DFT results

1. Ru<sub>7</sub>Nb<sub>5</sub>AlTi (Amm2), +3% uniaxial strain parallel to [010]: DFT-LDA (remark: doubtful: the average over energy may be far from the value at the Fermi level itself, and can even change the other way) average DOS within approximately ±0.4 eV of the Fermi level 0.789 states/eV per atom
2. VTiO<sub>4</sub> (Pmc2<sub>1</sub>): optB86b-vdW average DOS within approximately ±0.4 eV of the Fermi level 0.250 states/eV per atom, electron spin polarization in an energy window around E<sub>F</sub> 64.46 %, largest local magnetic moment (spin contribution) 0.962 μB